[r2SCAN on HSE06 geometries] α-quartz SiO2 in P3221, Ge–N complex (Ge_{Si}–N_{O}), charge +1, spin 1, about C1 symmetry, nucleus: O with 1 Si at 1.63 Å and 1 Ge at 1.70 Å, 2.89 Å from the atom with the most spin: ¹⁷O nuclear quadrupole coupling e²Qq/h = -6.90 MHz, spin-up minus spin-down electron count in the atom's Voronoi cell = 0.026 electrons
[r2SCAN on r2SCAN+rVV10 geometries] amorphous HfO2 surface at a coverage of 6.7 OH per nm², C atom (bonded to H and 2 N; C-N 1.33 to 1.34 Å) of intact adsorbed 1,2,4-triazole, at a coverage of 0.84/nm² (remark: one small patch, and a learned potential made the glass): ground-state QTAIM charge of C = 1.07 e
[HSE06 on r2SCAN geometries] low-density non-crystalline InGaZnO4 (mass density 5.24 g/cm³), O atom (bonded to 1 Ga and 3 Zn; to 1 Ga and 2 Zn without the defect; 3.22 Å from the defect) at an O vacancy (charge 0; the missing O was bonded to 1 In, 2 Ga and 1 Zn; nearest metals Zn at 1.7 Å, Ga at 1.8 Å, Ga at 1.9 Å, In at 2.5 Å and Zn at 3.7 Å) (remark: such values missed their lab check; a learned potential made the glass; the sign means little, as η is near 1): ¹⁷O quadrupolar coupling constant C_Q = 1.61 MHz
[r2SCAN+SOC + Boltzmann transport with a constant mean free path] LaMgRh in Pnma, r2SCAN structure, axes b < a < c (remark: not checked against measurements): orbital MR (B ⊥ I, Bλ = 100 T nm, three-axis average) = 4.4 %, orbital MR (B ⊥ I, Bλ = 1000 T nm, three-axis average) = 80 %, longitudinal orbital MR ratio [ρ(B) − ρ(0)]/ρ(0) at Bℓ = 100 T nm, three-axis mean = 1.5 %, longitudinal orbital MR ratio [ρ(B) − ρ(0)]/ρ(0) at Bℓ = 1000 T nm, three-axis mean = 18 %
[r2SCAN-D4//ωB97X-D3(BJ)] gaseous BMe(PH3), name: methyl(phosphine)boron (remark: a ground state's spin is unsure): E(singlet) − E(triplet) = 0.38 eV
[LDA] rock salt AlN with Ga on 16.7% of the cation sites, stress-free, one quasi-random Al40Ga8N48 cell: a-axis lattice constant = 4.043 Å
[HSE06-D3(BJ)//r2SCAN+rVV10] Si0.5Ge0.5(100) 2×1 with a single H bonded to each dimer atom, etch step (*Si)2GeF2 + HF(g) → (*Si)GeF3 + *SiH (HF breaking the Ge-Si back bond; once the site has reacted with 1 HF), one Ge at the site coordinated before the step to F at 1.74 and 1.76 Å and Si at 2.39 and 2.39 Å, 1.22 nm² simulation cell (remark: not checked against measurements; one random arrangement of the alloy): adsorption energy before reaction (negative if bound) = -0.39 eV, ΔE_rxn (separated reactants → product) = -0.12 eV
[r2SCAN+rVV10] porous organosilicate glass (SiCOH) with a CH3:Si ratio of 2:3 (Si27C18O45H54 model), reaction Si-O + H2O → Si-OH + H-O of one molecule with one Si-O bond, reaction product at one 1.61 Å bond chosen for a low-energy saddle point, where the attacked Si had 4 O neighbours and the leaving O had 2 Si, its other bond lying at 148° to this one (remark: the glass is a bond-switching model): partial charge of the attacked silicon from Bader analysis = 3.26 e, net Bader charge on the departing O = -1.50 e, Bader charge of the molecule-derived O = -1.48 e, net Bader charge on the transferring H = 0.68 e
[RPBE//rev-vdW-DF2] CCHCCHC adsorbed on Ru(0001) (remark: the same calculation in rev-vdW-DF2 missed its lab check): formation energy referenced to gas-phase CH4 and H2 = 6.76 eV
[HSE06] Al7BN8 in Cm, substitutional Hf on the Al site, ordered-alloy cell, site 4b, N coordination number 4, mean interatomic distance to these N atoms 1.90 Å (remark: a lower state may be missing; spin-orbit coupling matters here, and is left out; less sure for a partly filled d or f shell; the host's gap may be too narrow; this method missed its lab check): E(1+/0) - E_VBM = 3.74 eV, E_CBM - E(1+/0) = 1.32 eV, E(0/1−) - E_VBM = 4.08 eV, E_CBM - E(0/1−) = 0.97 eV
[r2SCAN+rVV10] 180° domain wall lying on (11-20) in R3c LiTaO3, Y-wall, +1% biaxial strain in the plane normal to the polar axis (remark: not checked against measurements): wall energy = 78.4 mJ/m², Peierls energy barrier for one-step translation of the whole domain wall = 21.3 mJ/m², zero-barrier field for rigid domain-wall motion at 0 K = 2.8 MV/cm, polarization change across the domain wall = 116.9 μC cm⁻², expansion normal to the domain wall = 0 pm, largest Bloch-like polar displacement in the wall = 0.01 Å
[transition-state theory on PBEsol with r2SCAN+rVV10's prefactor] a single Ru adatom on Cu(100) with Au in a quarter of its top layer (remark: not checked against measurements; the adatom is metastable, as it's lower once it enters or rearranges the surface; the added element's arrangement is assumed; the prefactor is assumed, and may be tenfold off): adatom-surface atom exchange rate per path at 25 °C = 1.9e+06 s⁻¹, adatom-surface atom exchange rate per path at 100 °C = 3.6e+07 s⁻¹, adatom-surface atom exchange rate per path at 250 °C = 1e+09 s⁻¹, adatom-surface atom exchange rate per path at 400 °C = 6.8e+09 s⁻¹
[r2SCAN+rVV10] amorphous Al2O3 surface at a coverage of 7.2 OH per nm², Ti atom (bonded to 4 O, and to O of the surface) of intact adsorbed Ti(OMe)4, at a coverage of 0.90/nm² (remark: one small patch, and a learned potential made the glass; the surface is metastable, as it has a lower form): shortest Ti–O bond length = 1.77 Å, Ti-O bond length (max) = 1.95 Å, distance from adsorbate Ti to the bonded surface O atom = 2.36 Å, height along the surface normal, measured from the adsorbate-free slab's topmost heavy atom = 0.0 Å
[RPBE//rev-vdW-DF2] the reaction Mo(N(CH3)2)4* + O* → Mo(CH3NCH2)(N(CH3)2)3* + OH* on Mo(110) precovered with 9.1 O per nm², 1.75 nm² cell (remark: the clean surface's cell may differ in width): change in transition-state energy from the clean surface, with both energies relative to the gas = 1.33 eV
[rev-vdW-DF2] an adlayer of NO on Al/Rh-terminated RhAl(110), 1.01 nm² cell (remark: not checked against measurements; at best metastable in rev-vdW-DF2): integral adsorption energy per adsorbate at 15.8 nm⁻² (negative if bound) = -1.10 eV
[r2SCAN+rVV10] Si(100)-(2×1), with one H on each dimer atom, etch step (*Si)2(*SiH)Si(OH) + HF(g) → (*Si)(*SiH)SiF(OH) + *SiH (HF breaking the Si-Si back bond), 1.18 nm² cell (remark: its k-points omit Γ, so the gap may be too wide): pre-reaction highest occupied energy level of the slab with respect to vacuum = -5.13 eV, vacuum-referenced lowest unoccupied eigenvalue of the slab prior to the step = -3.48 eV
[LAK on r2SCAN geometries] amorphous In-Ga-Zn-O (In:Ga:Zn = 2:1:1), O atom (bonded to 1 In, 1 Ga and 1 Zn; 3.01 Å from the defect) at an O vacancy holding one H (charge -1; as H on metal; the missing O was bonded to 1 Ga and 2 Zn; nearest metals Zn at 1.6 Å, Ga at 1.6 Å, Zn at 2.2 Å, Zn at 2.6 Å and In at 3.3 Å) (remark: such values missed their lab check; a learned potential made the glass; the structure isn't a minimum in HSE06; it may ionize in a larger cell; metals trap two of the electrons, and in HSE06 such forms are almost never as stable as charge +1): ¹⁷O quadrupolar coupling constant C_Q = 3.78 MHz
[PW6B95-D3(BJ)//ωB97X-D3(BJ)] the gas-phase ligand exchange MoOF4 + SiH2Cl2 → MoOClF3 + SiH2ClF (remark: not checked against measurements): ΔH_rxn at 298 K = -28.9 kJ mol⁻¹
[ωB97M-V//ωB97X-D3(BJ)] anion dissociation (OsH3⁻ → OsH2 + H⁻, gas phase) (remark: not checked against measurements; a ground state's spin is unsure): dissociation energy at 0 K = 3.39 eV
[B2GP-PLYP-D3(BJ)//ωB97X-D3(BJ)] gas-phase ion-pair formation e⁻ + GaMe2(OSiMe3) → GaMe2⁺ + OSiMe3⁻ + e⁻ (remark: not checked against measurements): thermochemical threshold at 0 K = 7.90 eV
[optB88-vdW//rev-vdW-DF2] Al(CH3)3Cl* fragmentation step giving Al(CH3)2Cl* + CH3* on an Rh(211) slab (remark: this method puts whole depositions too far uphill; a pose with a barely broken bond is lower): reaction energy for separately adsorbed reactants and products = -1.56 eV
[transition-state theory on rev-vdW-DF2//r2SCAN+rVV10] bare W(110), reaction HfCp(NMe2)3 → Hf(C5H5)(NMe2)2* + NMe2* (HfCp(NMe2)3 = (cyclopentadienyl)tris(dimethylamido)hafnium) at a full inhibitor layer of isopropanol (bound by iPrOH → C3H7O* + ½ H2; 4.0 per nm²), 1.48 nm² cell, gas at 10 Pa (remark: not checked against measurements; with estimated vibrations): common logarithm of the forward reaction rate coefficient (per second, from the adsorbed state) at 250 °C = -22.3
[r2SCAN] near-interface regular Si-Si bond in SiO2 on Si(001), 1.6 Å into the Si from interface 2, at a site bonded to 1 O + 3 Si, Fermi level at the VBM of Si (remark: one site in one model; not checked against measurements): E_f(q = 0) relative to the neutral as-built site = 0.00 eV
[transition-state theory on ωB97M-V//PBE0-D3(BJ)] gas-phase reaction Ta(NEt)(OiPr)3 → Ta(NEt)(OH)(OiPr)2 + propene (remark: not checked against measurements): base-10 logarithm of the high-pressure limiting rate constant (in s⁻¹) at 200 °C = -14.7, base-10 logarithm of the high-pressure limiting rate constant (in s⁻¹) at 300 °C = -9.6, base-10 logarithm of the high-pressure limiting rate constant (in s⁻¹) at 400 °C = -6.1